Computed values

- sphalerite ZnSe, Sn-on-Se substitution, charge-neutral, N↑ − N↓ = 2: r²SCAN (remark: rough, as its electronic state depends on the k-points) nearest-neighbor Sn–Zn distance 2.53 Å, Sn–Zn distance (2nd to 3rd nearest Zn atoms) 2.62 Å, d(Sn–Zn) for the 4th nearest Zn atom 2.69 Å